* Ag2 S3 Te1(010) surface (space group #9), 5.7 Å film: PBEsol+D3 (remark: doubtful: it includes the strain energy of another functional's geometry) γ_surf 0.5 J m-2
* magnesium orthogermanate(010) surface (space group #55), 4.5 Å film: DFT (LDA) (remark: doubtful: it includes the strain energy of another functional's geometry) γ_surf 1.9 J m-2
* Rh₂CoAl intermetallic (space group #225), (110) surface, 6.3 Å film: PBEsol+SOC (remark: doubtful: it includes the strain energy of another functional's geometry) γ_surf 2.2 J m-2
* Al1 As3 B2(100) surface (space group #119), 5.3 Å film: rSCAN (remark: doubtful: it includes the strain energy of another functional's geometry) γ_surf 1.1 J m-2
* TiNi₂Ga intermetallic (space group #123), (110) surface, 4.3 Å film: PET-OMat-S (machine-learned potential) γ_surf 1.2 J m-2
* Sc₄RhInGa₂ intermetallic (space group #166), (11-20) surface, 11.8 Å film: DFT-PBEsol γ_surf 1.2 J m-2
* manganese cobalt germanide MnCoGe (space group #62), (010) surface, 3.7 Å film: HSEsol (remark: doubtful: it includes the strain energy of another functional's geometry) γ_surf 1.3 J m-2
* FePt₄ intermetallic (space group #166), (10-11) surface, 4.7 Å film: MACE-MPA-0 (machine-learned potential) γ_surf 1.9 J m-2
* barium calcium tantalum oxide Ba₂CaTaO₆ (space group #12), (010) surface, 11.9 Å film: DFT-r2SCAN (remark: doubtful: it includes the strain energy of another functional's geometry) γ_surf 1.1 J m-2
* V₁₁Pt intermetallic (space group #71), (001) surface, 12.4 Å film: HSEsol (remark: doubtful: it includes the strain energy of another functional's geometry) γ_surf 3.3 J m-2
* Mg1 O5 Si2(001) surface (space group #63), 19.2 Å film: r2SCAN+D3(BJ)-ATM γ_surf 1.1 J m-2
* o-LuFeO₃(100) surface, 11.0 Å film: r2SCAN+rVV10 (remark: doubtful: it includes the strain energy of another functional's geometry) γ_surf 1.6 J m-2
* pyrite-type lead dioxide(110) surface, 3.8 Å film: DFT-HSE06 (remark: doubtful: it includes the strain energy of another functional's geometry) γ_surf 0.7 J m-2
* As1 Ge2 Pd6(10-10) surface (space group #189), 17.8 Å film: rMS-RPBEl (remark: doubtful: it includes the strain energy of another functional's geometry) γ_surf 1.3 J m-2
* TaW₆ intermetallic (space group #148), (10-10) surface, 3.4 Å film: PET-MAD-S 1.6 (machine-learned potential) γ_surf 3.5 J m-2
* YZr₂Zn intermetallic (space group #99), (110) surface, 9.3 Å film: DFT-HSE06 (remark: doubtful: it includes the strain energy of another functional's geometry) γ_surf 1.3 J m-2
* palladium(II) selenide(11-20) surface (space group #160), 21.2 Å film: DFT (LDA) (remark: doubtful: it includes the strain energy of another functional's geometry) γ_surf 0.7 J m-2
* MgLa₂ intermetallic (space group #63), (100) surface, 3.8 Å film: HSE12s (remark: doubtful: it includes the strain energy of another functional's geometry) γ_surf 0.8 J m-2
* TiSbTe (space group Immm), (001) surface, 12.9 Å film: r2SCAN+SOC (remark: doubtful: it includes the strain energy of another functional's geometry) γ_surf 1.4 J m-2
* FeIrCo₄ intermetallic (space group #47), (110) surface, 8.2 Å film: DFT-PBEsol (remark: not the ground state) γ_surf 2.5 J m-2
* Fe₂CoPt₃ intermetallic (space group #65), (010) surface, 5.7 Å film: SevenNet-0 (machine-learned potential) γ_surf 1.7 J m-2
* TiPd7 (space group I4/mmm), (100) surface, 9.7 Å film: optB88-vdW (remark: doubtful: it includes the strain energy of another functional's geometry) γ_surf 1.9 J m-2
* scandium rhodium copper silicide ScRhCuSi₂ (space group #119), (100) surface, 5.7 Å film: DFT-PBEsol γ_surf 2.0 J m-2
* indium gallium aluminum arsenide In₂GaAl₂As₅ (space group #44), (010) surface, 6.2 Å film: DFT-PBEsol γ_surf 0.7 J m-2